r2SCAN+rVV10 predicts that a single W adatom on Cu(110) under 3% of biaxial tension (remark: this method missed its lab check on metal adatoms; the adatom is metastable, as it's lower once it enters or rearranges the surface; functionals disagree on its spin) has an adsorption energy from the free atom (negative if bound) of -4.124 eV.